Computed values

TaAs$_{2}$ (tantalum diarsenide) (P6$_{2}$22, no. 180) / PET-OMat-S (machine-learned potential) / frequency of the highest optical mode at Γ in the computed cell 206.9 1/cm
TaVPt$_{2}$Al$_{2}$ (P$\bar{4}$m2, no. 115) / PET-OMat-S (machine-learned potential) / frequency of the highest optical mode at Γ in the computed cell 332.5 1/cm / mixing enthalpy with respect to F$\bar{4}$3m TaPtAl and F$\bar{4}$3m VPtAl 6.814 meV/atom
Pt$_{2}$B (I4/mcm, no. 140), lattice fixed to that of Co$_{2}$B / SevenNet-l3i5 (machine-learned potential) / frequency of the highest optical mode at Γ in the computed cell 510.8 1/cm
CuCrO2 (Cmcm), +1.5% uniaxial strain along [100] / PET-OMat-S (machine-learned potential) / frequency of the highest optical mode at Γ in the computed cell 717.4 1/cm
Cd3Zn2Se2S2Te (Imm2) / PBEsol0 / frequency of the highest optical mode at Γ in the computed cell 322.1 1/cm / mixing enthalpy with respect to Imm2 Cd$_{3}$Zn$_{2}$Se$_{4}$Te and Imm2 Cd$_{3}$Zn$_{2}$S$_{4}$Te -1.190 meV/atom
BaSrTi2O6 (Fm-3m) / DFT-HSE06 / frequency of the highest optical mode at Γ in the computed cell 812.0 1/cm
SnPtS2SeTe (P1) / r2SCAN+D3(BJ) / frequency of the highest optical mode at Γ in the computed cell 303.9 1/cm / mixing enthalpy with respect to Pm Pt$_{2}$S$_{2}$SeTe and Pm Sn$_{2}$S$_{2}$SeTe -8.342 meV/atom
Pd$_{3}$Ag (C2/m, no. 12) / EAM (force field) / frequency of the highest optical mode at Γ in the computed cell 212.6 1/cm
MnTe (manganese telluride) (Cmc2$_{1}$, no. 36), under uniaxial strain of +0.8% in the [100] direction / DFT-r2SCAN / frequency of the highest optical mode at Γ in the computed cell 196.6 1/cm / maximum atom-resolved spin moment 4.353 μ_B / total energy per atom referenced to zero strain 0.240 meV/atom / stress along the uniaxial loading direction (positive for tension) 0.291 GPa [experiment: unstrained MnTe (NiAs type, P63/mmc): ordered moment 5 μB (for Mn)]
CoPtNi$_{4}$ (P2/m, no. 10) / PET-OMat-S (machine-learned potential) / frequency of the highest optical mode at Γ in the computed cell 274.0 1/cm
Bi$_{3}$SbS$_{4}$F$_{4}$ (Pm, no. 6) / r2SCAN+D3(BJ) / frequency of the highest optical mode at Γ in the computed cell 345.2 1/cm
ZnIn$_{3}$PTeSe$_{3}$ (P1, no. 1) / DFT-PBEsol / frequency of the highest optical mode at Γ in the computed cell 327.4 1/cm / mixing enthalpy with respect to P1 ZnIn$_{3}$PTe$_{4}$ and P1 ZnIn$_{3}$PSe$_{4}$ 4.402 meV/atom
RbNaTiO$_{3}$ (Cmcm, no. 63) / DFT-HSE06 / frequency of the highest optical mode at Γ in the computed cell 827.6 1/cm
TlInPBi (Cc, no. 9) / DFT-r2SCAN / frequency of the highest optical mode at Γ in the computed cell 298.2 1/cm / mixing enthalpy with respect to I$\bar{4}$2d In$_{2}$PBi and I$\bar{4}$2d Tl$_{2}$PBi 3.07 meV/atom
ordered Rb$_{0.5}$Na$_{0.5}$Br (P4/nmm, no. 129) / DFT-HSE06 / frequency of the highest optical mode at Γ in the computed cell 198.9 1/cm
ordered Cs$_{0.25}$K$_{0.25}$Li$_{0.5}$Cl (Cmmm, no. 65) / DFT-PBEsol / frequency of the highest optical mode at Γ in the computed cell 218.2 1/cm